Calculated properties

| Compound | Space group | System | measured | Functional | Result |
|---|---|---|---|---|---|
| Ag3 As2 O7 | C2/c, #15 | - | - | r2SCAN meta-GGA | E_f -0.86 eV per atom |
| HgMo3Te3 | P63/m | - | - | BEEF-vdW | average volume per atom 34.3 Å³ per atom |
| O27 Ru8 Tl8 | P-4m2, #115 | - | - | r2SCAN meta-GGA | magnetic moment per atom 0.00 μ_B/atom |
| Ca1 Ni4 Y1 | Immm, #71 | - | - | r2SCAN meta-GGA | bulk modulus B_0 97 GPa |
| Al1 N40 Ti35 | P4mm, #99 | - | - | r2SCAN meta-GGA | calculated density 4.89 g/cc; E_hull (compound itself excluded from the hull) 82 meV/atom; cohesion energy 6.52 eV per atom; D(E_F) 0.33 per eV per atom |
| Ag2Al6AsP3S4 | P2/m | - | - | r2SCAN meta-GGA | calculated density 3.27 g/cc; E_hull (compound itself excluded from the hull) 36 meV/atom; cohesion energy 4.05 eV per atom |
| Ra1 S4 W1 | P4/nbm, #125 | - | - | r2SCAN meta-GGA | magnetic moment per atom 0.00 μ_B/atom |
| Cu1 In15 S16 Te8 | Cm, #8 | - | - | HSEsol | bandgap calculated with spin–orbit coupling (SOC) 0.67 eV; calculated density 4.45 g/cc; E_hull (compound itself excluded from the hull) 86 meV/atom |
| Fe3Co2B3 | I-42m | (105) surface | - | r2SCAN meta-GGA | E_surf 2.58 J m⁻² |
| Ca1 S2 Sr1 | R-3m, #166 | - | - | r2SCAN+rVV10, without spin-orbit coupling, at 300 K | electron density-of-states effective mass 1.04 m0; m*_DOS,h 1.39 m0 |
| At1 Tl1 | Fm-3m, #225 | - | - | HSE06 hybrid DFT | magnetic moment per atom 0.00 μ_B/atom |
| cementite-type Pd3Si | - | - | formation enthalpy = -252.3 kJ/mol | GGA-PBEsol | E_f -0.65 eV per atom |